amorphous InGaZnO₄ generated with a cooling rate of 3 K/ps, O atom (bonded to 3 In and 1 Ga; to 2 In and 1 Ga without the defect; 2.58 Å from the defect) at an O vacancy with one H 4.4 Å away (charge +1; as H on metal; the missing O was bonded to 2 Ga and 1 Zn; the metals nearest to the vacant site are Ga at 1.8 Å, Ga at 2.0 Å, Zn at 2.7 Å, Zn at 2.9 Å and Zn at 3.2 Å) by LAK on r2SCAN geometries (remark: such values missed their lab check; a learned potential made the glass) -> ¹⁷O quadrupole coupling constant (C_Q) 3.15 MHz
Ga₂O₃ with an amorphous structure, O atom (bonded to 4 Ga; 3.74 Å from the defect) at an O vacancy (charge +2; the missing O was bonded to 3 Ga; nearest metals Ga at 1.9 Å, Ga at 1.9 Å, Ga at 2.0 Å, Ga at 3.1 Å and Ga at 3.2 Å) by LAK on r2SCAN geometries (remark: such values missed their lab check; a learned potential made the glass) -> ¹⁷O quadrupole coupling constant (C_Q) 2.47 MHz
amorphous In-Zn-O with In:Zn = 2:1, O atom (bonded to 4 In at 2.12 to 2.55 Å), defect-free, quenched sample 6 by r²SCAN (remark: such values missed their lab check; a learned potential made the glass) -> ¹⁷O quadrupole coupling constant (C_Q) 2.02 MHz, quadrupolar asymmetry parameter ηQ 0.57
amorphous In-Zn-O with In:Zn = 1:5, O atom (bonded to 1 In and 2 Zn at 1.89 to 2.07 Å), defect-free, quenched sample 4 by r²SCAN (remark: such values missed their lab check; a learned potential made the glass; the sign means little, as η is near 1) -> ¹⁷O quadrupole coupling constant (C_Q) 3.30 MHz, quadrupolar asymmetry parameter ηQ 0.90
amorphous In-Ga-Zn oxide (In:Ga:Zn = 10:1:1), O atom (neighbours Ga at 1.92 Å (which has 3 O), In at 2.10 Å (6 O), In at 2.12 Å (6 O); 3.14 Å from the defect) at an O vacancy with one H 3.3 Å away (charge -1; as H on metal; the missing O was bonded to 2 Ga and 1 Zn; the metals nearest to the vacant site are Ga at 1.6 Å, In at 2.0 Å, Ga at 2.2 Å, Zn at 3.3 Å and In at 3.7 Å) by LAK on r2SCAN geometries (remark: such values missed their lab check; a learned potential made the glass; it may ionize in a larger cell; metals trap two of the electrons, and in HSE06 such forms are almost never as stable as charge +1; includes a lasting rearrangement of the glass) -> ¹⁷O quadrupole coupling constant (C_Q) 2.71 MHz, quadrupolar asymmetry parameter ηQ 0.74
a-InGaZnO (In:Ga:Zn = 1:1:4), O atom (bonded to 1 In, 1 Ga and 2 Zn; 3.07 Å from the defect) at an O vacancy (charge +2; the missing O was bonded to 1 Ga and 2 Zn; nearest metals Zn at 2.1 Å, Zn at 2.3 Å, Ga at 2.9 Å, Zn at 3.1 Å and Zn at 3.2 Å) by HSE06 on r2SCAN geometries (remark: such values missed their lab check; a learned potential made the glass) -> ¹⁷O quadrupole coupling constant (C_Q) 4.38 MHz
amorphous In-Ga oxide (In:Ga = 1:5), O atom (bonded to 3 Ga at 1.85 to 1.95 Å), defect-free, quenched sample 7 by r²SCAN (remark: such values missed their lab check; a learned potential made the glass) -> ¹⁷O quadrupole coupling constant (C_Q) 6.57 MHz, quadrupolar asymmetry parameter ηQ 0.52
amorphous In-Zn-O with In:Zn = 5:1, O atom (bonded to 3 In; 3.06 Å from the defect) at interstitial H (charge -1; as H on metal; nearest metals In at 1.8 Å, In at 2.2 Å, In at 2.8 Å, In at 3.0 Å and In at 3.3 Å) by r²SCAN (remark: such values missed their lab check; a learned potential made the glass; the structure isn't a minimum in HSE06; usually not the lowest form at this charge) -> ¹⁷O quadrupole coupling constant (C_Q) 4.07 MHz, quadrupolar asymmetry parameter ηQ 0.51
amorphous Ga-Zn-O with Ga:Zn = 1:1, O atom (bonded to 2 Ga and 1 Zn at 1.83 to 2.05 Å), defect-free, quenched sample 3 by r²SCAN (remark: such values missed their lab check; a learned potential made the glass) -> ¹⁷O quadrupole coupling constant (C_Q) 5.03 MHz, quadrupolar asymmetry parameter ηQ 0.26
amorphous Ga-Zn oxide (Ga:Zn = 2:1), O atom (bonded to 2 Ga and 1 Zn at 1.86 to 2.01 Å), defect-free, quenched sample 7 by r²SCAN (remark: such values missed their lab check; a learned potential made the glass) -> ¹⁷O quadrupole coupling constant (C_Q) 4.69 MHz, quadrupolar asymmetry parameter ηQ 0.25
amorphous In-Zn oxide (In:Zn = 1:3), O atom (bonded to 2 In and 2 Zn; 3.86 Å from the defect) at interstitial H (charge -1; as a hydroxyl; nearest metals Zn at 2.3 Å, Zn at 2.4 Å, Zn at 2.4 Å, In at 2.7 Å and Zn at 2.8 Å) by r²SCAN (remark: such values missed their lab check; a learned potential made the glass; it may ionize in a larger cell; metals trap two of the electrons, and in HSE06 such forms are almost never as stable as charge +1; includes a lasting rearrangement of the glass) -> ¹⁷O quadrupole coupling constant (C_Q) 2.89 MHz, quadrupolar asymmetry parameter ηQ 0.51
a-InGaZnO (In:Ga:Zn = 1:3:6), O atom (neighbours Ga at 1.78 Å (which has 4 O), Zn at 1.96 Å (3 O), In at 2.12 Å (5 O); 2.52 Å from the defect) at an O vacancy with one H 2.4 Å away (charge -1; as H on metal; the missing O was bonded to 2 In, 1 Ga and 1 Zn; the metals nearest to the vacant site are In at 1.7 Å, Ga at 1.9 Å, Zn at 2.3 Å, In at 2.6 Å and Zn at 3.4 Å) by r²SCAN (remark: such values missed their lab check; a learned potential made the glass; it may ionize in a larger cell; metals trap two of the electrons, and in HSE06 such forms are almost never as stable as charge +1) -> ¹⁷O quadrupole coupling constant (C_Q) 4.99 MHz, quadrupolar asymmetry parameter ηQ 0.67
a-InGaZnO (In:Ga:Zn = 3:2:1), O atom (bonded to 2 In and 2 Ga at 1.94 to 2.29 Å), defect-free, quenched sample 7 by r²SCAN (remark: such values missed their lab check; a learned potential made the glass) -> ¹⁷O quadrupole coupling constant (C_Q) -2.89 MHz, quadrupolar asymmetry parameter ηQ 0.50
amorphous In-Ga oxide (In:Ga = 1:2), O atom (bonded to 2 In and 2 Ga; to 1 In and 2 Ga without the defect; 3.33 Å from the defect) at an O vacancy holding two H (charge +2; as one H on metal and a hydroxyl; the missing O was bonded to 2 In and 1 Ga; nearest metals Ga at 1.9 Å, In at 2.3 Å, In at 2.4 Å, In at 3.4 Å and Ga at 3.5 Å) by LAK on r2SCAN geometries (remark: such values missed their lab check; a learned potential made the glass; includes a lasting rearrangement of the glass) -> ¹⁷O quadrupole coupling constant (C_Q) 4.01 MHz
amorphous In-Ga-O with In:Ga = 1:1, O atom (bonded to 1 In and 2 Ga; 2.52 Å from the defect) at an O vacancy (charge +2; the missing O was bonded to 1 In and 2 Ga; nearest metals Ga at 2.2 Å, Ga at 2.3 Å, In at 2.5 Å, Ga at 2.8 Å and Ga at 3.6 Å) by HSE06 on r2SCAN geometries (remark: such values missed their lab check; a learned potential made the glass) -> ¹⁷O quadrupole coupling constant (C_Q) 6.73 MHz
a-InGaZnO (In:Ga:Zn = 5:1:3), O atom (bonded to 2 In and 2 Zn; 3.97 Å from the defect) at interstitial H (charge +1; as a hydroxyl; nearest metals Zn at 2.6 Å, In at 2.6 Å, In at 2.7 Å, In at 2.7 Å and In at 2.8 Å) by HSE06 on r2SCAN geometries (remark: such values missed their lab check; a learned potential made the glass) -> ¹⁷O quadrupole coupling constant (C_Q) 2.63 MHz